Computed values

## MoFeSr<sub>2</sub>O<sub>6</sub> in P2<sub>1</sub>/c
r2SCAN+U results
magnetization M: 0.4 Bohr magnetons per atom
measured: MoFeSr2O6 (tetragonal, I4/m): saturation moment per atom 0.35 μB

## Zn<sub>2</sub>PtRh in Fm-3m
DFT-PBE results
magnetization M: 0.0 Bohr magnetons per atom

## Mn4NF5 in P-1
r2SCAN+U results
magnetization M: 0.0 Bohr magnetons per atom

## BaI2 in I41/amd
DFT-PBE results
magnetization M: 0.0 Bohr magnetons per atom

## GaMnLiF<sub>7</sub> in C2
r2SCAN+U results
magnetization M: 0.0 Bohr magnetons per atom

## Rh<sub>2</sub>TeBr<sub>5</sub> in C2/m
r2SCAN+D4 results
magnetization M: 0.0 Bohr magnetons per atom

## NaH<sub>4</sub>BO<sub>4</sub> in Cc
r2SCAN+rVV10 results
magnetization M: 0.0 Bohr magnetons per atom

## Fe<sub>5</sub>Ti<sub>3</sub>Si<sub>2</sub> in P4/mbm
DFT-r2SCAN results
remark: the magnetic order is undecided
magnetization M: 0.4 Bohr magnetons per atom

## SnPbGa<sub>2</sub>Li<sub>2</sub> in P6<sub>3</sub>mc
DFT-PBE results
magnetization M: 0.0 Bohr magnetons per atom

## BiZr<sub>3</sub> in I-4
DFT-r2SCAN results
magnetization M: 0.0 Bohr magnetons per atom

## BeMnCl4 in Cmcm
r2SCAN+U results
magnetization M: 0.0 Bohr magnetons per atom

## Ga<sub>2</sub>CdSiSb<sub>4</sub> in I-42m
r2SCAN+rVV10 results
magnetization M: 0.0 Bohr magnetons per atom

## Mn3Co4Ge in Im-3m
DFT-r2SCAN results
magnetization M: 1.6 Bohr magnetons per atom

## SnTl<sub>3</sub>Cl<sub>5</sub> in C2/m
r2SCAN+rVV10 results
magnetization M: 0.0 Bohr magnetons per atom

## Ta2O4ICl in C2/m
r2SCAN+rVV10 results
magnetization M: 0.0 Bohr magnetons per atom

## CrSr<sub>2</sub>N<sub>3</sub> in P-1
DFT-r2SCAN results
magnetization M: 0.0 Bohr magnetons per atom

## BaMnBeAs2 in P4/nmm
r2SCAN+rVV10 results
magnetization M: 0.0 Bohr magnetons per atom

## L12 Pd<sub>3</sub>Mn
DFT-PBE results
magnetization M: 1.2 Bohr magnetons per atom

## CdCs<sub>3</sub>Br<sub>5</sub> in I4/mcm
DFT-r2SCAN results
magnetization M: 0.0 Bohr magnetons per atom

## BaSrMgWO6 in F-43m
DFT-HSE06 results
magnetization M: 0.0 Bohr magnetons per atom

## LuNi4As2 in P42/mnm
DFT-r2SCAN results
magnetization M: 0.0 Bohr magnetons per atom

## TaEuO4 in C2/c
r2SCAN+rVV10 results
remark: the magnetic order is undecided
magnetization M: 1.0 Bohr magnetons per atom

## CuRb<sub>3</sub>O<sub>3</sub> in P6<sub>3</sub>/m
DFT-r2SCAN results
remark: the magnetic order is undecided
magnetization M: 0.3 Bohr magnetons per atom

## CrCs<sub>2</sub>O<sub>3</sub> in Cmcm
r2SCAN+U results
magnetization M: 0.0 Bohr magnetons per atom